{"formula": "free-standing ZrO2 slab (parent phase: tetragonal P42/nmc, orientation: (101), cation layers: 5)", "case": "indexed in a 3.6 × 3.6 × 5.2 Å basis, double-sided replacement of oxygen with NH, 4 per side per 45 Å² cell", "xc": "r2SCAN+rVV10", "remark": "not checked against measurements", "mean bond length of N bound to 4 cations (inside the film) [Å]": 2.19, "mean Bader charge of N bound to 4 cations (inside the film) [e]": -1.67}